Calculated properties

According to r²SCAN+U+rVV10, saltonseaite (K3NaMnCl6) (space group R-3c) (at 300 K) has a frequency below which heat is carried (50%) of 39 cm-1 and a frequency below which heat is carried (90%) of 118 cm-1. According to r2SCAN, Ga8As7P (space group F-43m) has a strongest infrared line of 267 cm-1, a strongest infrared line's intensity of 2148 km/mol, a total infrared intensity of 3308 km/mol and a highest polar longitudinal frequency of 344 cm-1. According to HSE06+SOC, holes in hexagonal WC (space group P-6m2) has a Seebeck coefficient at 900 K (doping 1e+18 per cm³) of 14 μV/K, a Seebeck coefficient at 900 K (doping 1e+19 per cm³) of 14 μV/K, a Seebeck coefficient at 900 K (doping 1e+20 per cm³) of 15 μV/K and a Seebeck coefficient at 900 K (doping 1e+21 per cm³) of 30 μV/K. According to r2SCAN, Cu4NiSi2S7 (space group P1) (remark: may be too low, without LO-TO splitting) has a highest phonon frequency of 540 cm-1.